Computed values

We ran r2SCAN+rVV10 on a freestanding (-111)-oriented monoclinic Hf0.5Zr0.5O2 (P21/c) thin film with a thickness of 6 cation layers (Hf and Zr in alternate planes, with 2 H2O taken up on each face, doped with 1 Ti for Hf per 44 Å² cell, dopants in the outermost cation layer at the face with the higher vacuum level before doping) (remark: not checked against measurements) and found that its average effective coordination number of Ti is 4.7, its avg. bond length (Ti) is 1.949 Å, its average Bader charge of Ti is 2.32 e and its mean per-bond change in bond vector at large distances from the dopants is 0.00 Å.